Within r²SCAN, In2Zn2Ag (C2/c, No. 15) is found to have an In 5p electron count per atom (filled states) of 2.5 and a DOS-weighted average of E − EF over occupied In 5p states of -3.23 eV.
PtK2As2Se6 (P-3, No. 147) was studied in r²SCAN+rVV10, where its K 3p electron count per atom (filled states) equals 6.0, its centre of gravity of the occupied K 3p states with respect to the top of the valence band equals -13.97 eV, its Pt 5d electron count per atom (filled states) equals 8.4, its centre of gravity of the occupied Pt 5d states with respect to the top of the valence band equals -4.14 eV, its As 4s electron count per atom (filled states) equals 1.8 and its centre of gravity of the occupied As 4s states with respect to the top of the valence band equals -10.68 eV.
Within r²SCAN, HfRu2Si (Cmcm, No. 63) is found to have a Ru 4d electron count per atom (filled states) of 7.4, a DOS-weighted average of E − EF over occupied Ru 4d states of -2.76 eV, a Hf 5d electron count per atom (filled states) of 2.9, a DOS-weighted average of E − EF over occupied Hf 5d states of -2.86 eV, a Si 3p electron count per atom (filled states) of 2.7 and a DOS-weighted average of E − EF over occupied Si 3p states of -4.36 eV.
Al3Ga4AuBa2 (P-4m2, No. 115) was studied in r²SCAN, where its Ga 4p electron count per atom (filled states) equals 2.4, its DOS-weighted average of E − EF over occupied Ga 4p states equals -2.76 eV, its Al 3p electron count per atom (filled states) equals 2.2 and its DOS-weighted average of E − EF over occupied Al 3p states equals -3.18 eV.
Within r²SCAN, Sn2Nb5Ti (P-4m2, No. 115) is found to have a Sn 5p electron count per atom (filled states) of 2.9 and a DOS-weighted average of E − EF over occupied Sn 5p states of -3.16 eV.
Within r²SCAN, SnAuY2 (Amm2, No. 38) is found to have a Sn 5p electron count per atom (filled states) of 3.3 and a DOS-weighted average of E − EF over occupied Sn 5p states of -2.19 eV.
Zn4Co (I4/mmm, No. 139) was studied in r²SCAN, where its Co 3d electron count per atom (filled states) equals 8.0, its DOS-weighted average of E − EF over occupied Co 3d states equals -2.24 eV, its Zn 3d electron count per atom (filled states) equals 10 and its DOS-weighted average of E − EF over occupied Zn 3d states equals -7.97 eV.
NbScPb2O6 (P21/c, No. 14) was studied in r²SCAN, where its Pb 6s electron count per atom (filled states) equals 1.9, its centre of gravity of the occupied Pb 6s states with respect to the top of the valence band equals -5.69 eV, its Pb 6p electron count per atom (filled states) equals 0.8, its centre of gravity of the occupied Pb 6p states with respect to the top of the valence band equals -3.39 eV, its Sc 3d electron count per atom (filled states) equals 1.2 and its centre of gravity of the occupied Sc 3d states with respect to the top of the valence band equals -3.21 eV.